- ordered AlP0.5As0.5 [R3m, no. 160], -1.5% uniaxial strain along [1-100]: GW (G0W0 from PBE) calculated direct band gap 2.897 eV
- bismuth(III) telluride (Bi2Te3) [R-3m, no. 166], -1% biaxial strain in the (0001) plane: PBE+D3(BJ) calculated direct band gap 0.283 eV [measured: unstrained Bi2Te3 (R-3m): smallest direct gap = 0.18 eV]